Simulation summary

We ran GGA-PBE on PbBeSiO4 (P6_3) and found that its formation energy is -2.33 eV/atom.
We ran r²SCAN on KPb2Ta3O10 (P1) and found that its formation energy is -2.60 eV/atom.
When GeBrCl (C2/m) is calculated with rev-vdW-DF2, the formation energy is -0.75 eV/atom.
When La2MoO6 (I-42m) is calculated with r²SCAN, the formation energy is -3.10 eV/atom.
We ran r²SCAN on Tl2HgSnSe4 (I-42m) and found that its formation energy is -0.44 eV/atom.
When SrMg4PbSb2 (R-3m) (nonmagnetic calculation) is calculated with r²SCAN, the formation energy is -0.65 eV/atom.
We ran r²SCAN on AlP (P6cc) (nonmagnetic calculation) and found that its formation energy is -0.59 eV/atom. In experiments on AlP (F-43m), the formation enthalpy is -39.3 kcal/mol (298 K).
When SrTc2P2 (I4/mmm) is calculated with GGA-PBE, the formation energy is -0.75 eV/atom.
When Li4NBr (R-3m) is calculated with r²SCAN+rVV10, the formation energy is -0.90 eV/atom.
When InN (Pm-3m) is calculated with r²SCAN, the formation energy is 1.11 eV/atom. Measurements on InN (P63mc) find a formation enthalpy of -4.8 kcal/mol (298 K).
We ran r²SCAN+rVV10 on CrSbTe (P2_13) and found that its formation energy is -0.26 eV/atom.
When Rb2NiH6 (Fm-3m) is calculated with r²SCAN+rVV10, the formation energy is -0.27 eV/atom.